First-principles data

Crystal, Space group, Functional, Volume per atom [A^3/atom]
Cu7Si, Fm-3m, GFN1-xTB (tight binding), 13.9